First-principles data

r2SCAN ΔSCF on r2SCAN+rVV10 geometries run on adsorbate-free Al(111), Cl atom (bonded to Ta; Cl-Ta 2.43 Å) of intact adsorbed TaCl5, 0.91 nm⁻² coverage (remark: not checked against measurements) finished: ΔE_B(Cl 2p3/2) + Φ(adsorbate-free surface), relative to the average over 5 Cl bonded to Ta in gaseous TaCl₅ = -3.75 eV, initial-state part of the Cl 2p3/2 shift (relative to Cl bonded to Ta in gaseous TaCl5, a mean over 5 such atoms, after adding the adsorbate-free surface's work function) = -1.27 eV, final-state (screening) part of the Cl 2p3/2 shift (relative to Cl bonded to Ta in gaseous TaCl5, a mean over 5 such atoms, after adding the adsorbate-free surface's work function) = -2.48 eV
HSE06 ΔSCF on r2SCAN+rVV10 geometries run on clean hexagonal La₂O₃(0001), Cl atom (bonded to 3 La of the surface) of reacted SiMe3Cl (split into C3H9Si (on O) and Cl (on La)), 0.83 nm⁻² coverage (remark: not checked against measurements; other products may be lower; a little less sure, as it converged slowly) finished: Cl 2p3/2 binding energy shift relative to Cl bonded to Si in gas-phase trimethylchlorosilane = -2.93 eV
HSE06 ΔSCF on r2SCAN+rVV10 geometries run on clean (101̄0) surface of wurtzite ZnO, Cl atom (in Cl3Si; bonded to Si, and to Zn of the surface) of the adsorbed product of the step SiCl3* → SiCl2* + Cl* (earlier: Si2Cl6 dissociates at its bond to SiCl3; SiCl3 = trichlorosilyl), 0.75 nm⁻² coverage (remark: not checked against measurements; the product may have lower forms) finished: Cl 2p3/2 binding energy minus that of Cl bonded to Si in gaseous Si₂Cl₆ = -1.88 eV
HSE06 ΔSCF on r2SCAN+rVV10 geometries run on amorphous HfO₂ with a surface OH density of 6.7 nm⁻², Cl atom (bonded to Si; one of 3 alike) of intact adsorbed Si2Cl6, 0.84 nm⁻² coverage (remark: not checked against measurements; one small patch, and a learned potential made the glass; at best metastable, as a reacted form is lower) finished: Cl 2p3/2 binding energy minus that of Cl bonded to Si in gaseous Si₂Cl₆ = -2.58 eV
r2SCAN ΔSCF on r2SCAN+rVV10 geometries run on clean GaN(101̄0), Cl atom (bonded to Ta) of intact adsorbed TaCl5, 1.01 nm⁻² coverage (remark: not checked against measurements; partly dissociated, with a bond stretched by over 18%) finished: Cl 2p3/2 CLS relative to gas-phase TaCl₅ (Cl bonded to Ta, averaged over 5 atoms) = -2.68 eV, initial-state part of the Cl 2p3/2 BE shift, referenced to Cl bonded to Ta in gaseous TaCl₅, mean over 5 such atoms = -1.25 eV, screening contribution to the Cl 2p3/2 CLS with respect to Cl bonded to Ta in TaCl₅(g), averaged over 5 such reference atoms = -1.43 eV
r2SCAN ΔSCF on r2SCAN+rVV10 geometries run on amorphous InGaZnO4 with 6.9 OH per nm², Cl atom (in AlCl; bonded to Al; accepting an H bond from O) of the adsorbed product of the step O-H* + O-AlMeCl* → (O)2AlCl* + CH4 (earlier: AlMe2Cl monomer binds at O-H and loses Me as CH4), coverage 0.86 per nm² (remark: not checked against measurements; one small patch, and a learned potential made the glass; the surface is metastable, as it has a lower form; the product may have lower forms) finished: core-level Cl 2p3/2 binding-energy shift relative to Cl bonded to Al in gaseous AlMe2Cl = -1.97 eV, initial-state part of the Cl 2p3/2 shift (relative to Cl bonded to Al in gaseous AlMe2Cl) = -0.85 eV, final-state (screening) part of the Cl 2p3/2 shift (relative to Cl bonded to Al in gaseous AlMe2Cl) = -1.12 eV
PBEsol ΔSCF on r2SCAN+rVV10 geometries run on clean (010)-oriented NiSi surface (Pnma convention, b shorter than a and c), Cl atom (bonded to Si of the surface; one of 2 alike) of reacted TaCl5 (split into Cl3Ta (on Ni and Si) and 2 × Cl (on Si)), 0.89 nm⁻² coverage (remark: not checked against measurements; the thin slab distorts; the surface is metastable, as it has a lower form; other products may be lower) finished: ΔE_B(Cl 2p3/2) + Φ(adsorbate-free surface), relative to the average over 5 Cl bonded to Ta in gaseous TaCl₅ = -2.60 eV
PBEsol ΔSCF on r2SCAN+rVV10 geometries run on adsorbate-free Ta(110), Cl atom (bonded to 3 Ta of the surface) of reacted ClF3 (split into Cl (on Ta) and 3 × F (on Ta)), 0.81 nm⁻² coverage (remark: not checked against measurements; other products may be lower) finished: Cl 2p3/2 BE shift from Cl with 3 bonded F neighbors in ClF₃ vapor (WF of the adsorbate-free surface added) = -7.98 eV
RPBE ΔSCF on r2SCAN+rVV10 geometries run on adsorbate-free Mo(110), Cl atom (in Cl2W; bonded to W, and to 3 Mo of the surface) of reacted WCl6 (split into Cl2W (on Mo) and 4 × Cl (on Mo)), 0.89 nm⁻² coverage (remark: not checked against measurements; other products may be lower) finished: BE(Cl 2p3/2) + Φ(adsorbate-free surface) − BE(Cl 2p3/2, Cl bonded to W in WCl₆ gas) = -1.30 eV
r2SCAN ΔSCF on r2SCAN+rVV10 geometries run on bare α-quartz SiO₂(0001), closed by siloxane bridges, Cl atom (bonded to Si of the surface) of the adsorbed product of the step HfCl4 → HfCl3* + Cl*, 0.70 nm⁻² coverage (remark: not checked against measurements; the product may have lower forms) finished: Cl 2p3/2 binding energy minus that of Cl bonded to Hf in gaseous HfCl₄ = -0.50 eV, initial-state contribution to the chlorine 2p3/2 chemical shift from chlorine bonded to hafnium in HfCl₄ vapour = 0.09 eV, final-state component ΔE_final of the Cl 2p3/2 shift from Cl bonded to Hf in HfCl₄ gas = -0.59 eV
HSE06 ΔSCF on r2SCAN+rVV10 geometries run on diamond(111) with a full monolayer of H, one on each top C, Cl atom (in ClMoO2; bonded to Mo) of the adsorbed product of the step C-H* + MoO2Cl2 → C-MoO2Cl* + HCl, 1.14 nm⁻² coverage (remark: not checked against measurements; the product may have lower forms; less sure, as electrons probably drifted into a level that the hole pulls down) finished: Cl 2p3/2 binding energy minus that of Cl bonded to Mo in gaseous MoO₂Cl₂ = -3.09 eV
PBEsol ΔSCF on r2SCAN+rVV10 geometries run on bare θ-TaN(0001), ending in Ta, Cl atom (bonded to 3 Ta of the surface; one of 3 alike) of reacted MoCl5 (split into Cl2Mo (on Ta) and 3 × Cl (on Ta)), 1.12 nm⁻² coverage (remark: not checked against measurements; the surface is metastable, as it has a lower form; other products may be lower) finished: BE(Cl 2p3/2) + Φ(adsorbate-free surface) − BE(Cl 2p3/2, Cl bonded to H in HCl gas) = -1.99 eV
r2SCAN ΔSCF on r2SCAN+rVV10 geometries run on clean TiN(100), Cl atom (bonded to Ti of the surface; one of 2 alike) of intact adsorbed SOCl2, 0.86 nm⁻² coverage (remark: not checked against measurements; partly dissociated, with a bond stretched by over 18%; at best metastable, as a reacted form is lower) finished: BE(Cl 2p3/2) + Φ(adsorbate-free surface) − BE(Cl 2p3/2, Cl bonded to S in SOCl₂ gas) = -5.47 eV, Cl 2p3/2 BE shift, initial-state part (adsorbate-free surface WF added, reference: Cl bonded to S in gas-phase SOCl₂) = -2.83 eV, electronic relaxation part of the work-function-corrected chlorine 2p3/2 XPS shift vs. Cl attached to S in SOCl₂ vapour (Φ of the adsorbate-free surface added) = -2.64 eV
PBEsol ΔSCF on r2SCAN+rVV10 geometries run on adsorbate-free Pt(111), Cl atom (bonded to 3 Pt of the surface) of the adsorbed product of the step AlCl3 → AlCl2* + Cl*, 0.94 nm⁻² coverage (remark: not checked against measurements; the program warned about the relaxation's electronic state; the product may have lower forms) finished: BE(Cl 2p3/2) + Φ(adsorbate-free surface) − BE(Cl 2p3/2, Cl bonded to Al in AlCl₃ gas) = -2.01 eV
PBEsol ΔSCF on r2SCAN+rVV10 geometries run on adsorbate-free Cu(110), Cl atom (in ClMoO2; bonded to Mo, and to Cu of the surface) of the adsorbed product of the step MoO2Cl2 → MoO2Cl* + Cl*, 0.93 nm⁻² coverage (remark: not checked against measurements; not fully relaxed in its magnetic state; the product may have lower forms) finished: BE(Cl 2p3/2) + Φ(adsorbate-free surface) − BE(Cl 2p3/2, Cl bonded to Mo in MoO₂Cl₂ gas) = -2.98 eV
PBEsol ΔSCF on r2SCAN+rVV10 geometries run on clean α-Al₂O₃(0001), Cl atom (bonded to P; one of 3 alike) of intact adsorbed PCl3, 0.73 nm⁻² coverage (remark: not checked against measurements; at best metastable, as a reacted form is lower; less sure, as electrons probably drifted into a level that the hole pulls down) finished: Cl 2p3/2 binding energy minus that of Cl bonded to P in gaseous PCl₃ = -0.21 eV
r2SCAN ΔSCF on r2SCAN+rVV10 geometries run on adsorbate-free CoSi₂(111) cut to expose an intact Si-Co-Si sandwich layer, Cl atom (bonded to Si and Co of the surface) of reacted MoOCl4 (split into Cl2MoO (on Co and Si), Cl (on Si) and Cl (on Co and Si)), 0.91 nm⁻² coverage (remark: not checked against measurements; other products may be lower) finished: BE(Cl 2p3/2) + Φ(adsorbate-free surface) − BE(Cl 2p3/2, Cl bonded to Mo in MoOCl₄ gas) = -1.65 eV, Cl 2p3/2 BE shift, initial-state part (adsorbate-free surface WF added, reference: Cl bonded to Mo in gas-phase MoOCl₄) = 0.66 eV, electronic relaxation part of the work-function-corrected chlorine 2p3/2 XPS shift vs. Cl attached to Mo in MoOCl₄ vapour (Φ of the adsorbate-free surface added) = -2.31 eV
HSE06 ΔSCF on r2SCAN+rVV10 geometries run on bare monoclinic ZrO2(-111), Cl atom (in CH3Cl2Si; bonded to Si, and to Zr of the surface; one of 2 alike) of reacted SiMeCl3 (split into CH3Cl2Si (on O and Zr) and Cl (on Zr)), coverage 0.75 per nm² (remark: not checked against measurements; other products may be lower) finished: core-level Cl 2p3/2 binding-energy shift (relative to Cl bonded to Si in gaseous SiMeCl3) = -0.87 eV
r2SCAN ΔSCF on r2SCAN+rVV10 geometries run on bare (010) β-Ga₂O₃, Cl atom (bonded to 2 Ga of the surface) of reacted SiMe3Cl (split into C3H9Si (on O) and Cl (on Ga)), 0.73 nm⁻² coverage (remark: not checked against measurements; the surface is metastable, as it has a lower form; other products may be lower) finished: Cl 2p3/2 binding energy shift relative to Cl bonded to Si in gas-phase trimethylchlorosilane = 0.04 eV, initial-state part of the Cl 2p3/2 shift (relative to Cl bonded to Si in gaseous SiMe3Cl) = 1.68 eV, final-state (screening) part of the Cl 2p3/2 shift (relative to Cl bonded to Si in gaseous SiMe3Cl) = -1.64 eV
PBEsol ΔSCF on r2SCAN+rVV10 geometries run on bare Si(100) in the p(2×2) buckled-dimer reconstruction, Cl atom (in Cl3Mo; bonded to Mo, and to Si of the surface; one of 2 alike) of reacted MoCl5 (split into Cl3Mo (on Si) and 2 × Cl (on Si)), 0.85 nm⁻² coverage (remark: not checked against measurements; other products may be lower) finished: Cl 2p3/2 binding energy minus that of Cl bonded to H in gaseous HCl = -3.43 eV
r2SCAN ΔSCF on r2SCAN+rVV10 geometries run on clean In₀.₅Ga₀.₅As(110), Cl atom (bonded to Ga of the surface) of reacted SiCl4 (split into Cl3Si (on As) and Cl (on Ga)), 0.69 nm⁻² coverage (remark: not checked against measurements; the alloy is an ordered stand-in; other products may be lower) finished: Cl 2p3/2 binding energy minus that of Cl bonded to Si in gaseous SiCl₄ = -3.94 eV, initial-state contribution to the chlorine 2p3/2 chemical shift from chlorine bonded to silicon in SiCl₄ vapour = -1.71 eV, final-state component ΔE_final of the Cl 2p3/2 shift from Cl bonded to Si in SiCl₄ gas = -2.23 eV
RPBE ΔSCF on r2SCAN+rVV10 geometries run on adsorbate-free Ni(111), Cl atom (in ClMoO2; bonded to Mo) of the adsorbed product of the step MoO2Cl2 → MoO2Cl* + Cl*, 1.20 nm⁻² coverage (remark: not checked against measurements; the product may have lower forms) finished: BE(Cl 2p3/2) + Φ(adsorbate-free surface) − BE(Cl 2p3/2, Cl bonded to Mo in MoO₂Cl₂ gas) = -3.06 eV
RPBE ΔSCF on r2SCAN+rVV10 geometries run on Ir(111)-(2×2) with 0.25 ML of O in fcc sites, Cl atom (bonded to W, and to Ir of the surface; Cl-W 2.82 Å, Cl-surface Ir 2.34 Å) of intact adsorbed WOCl4, 0.98 nm⁻² coverage (remark: not checked against measurements; partly dissociated, with a bond stretched by over 18%; at best metastable, as a reacted form is lower; a bond of the surface opens) finished: BE(Cl 2p3/2) + Φ(adsorbate-free surface) − BE(Cl 2p3/2, Cl bonded to W in WOCl₄ gas) = -2.92 eV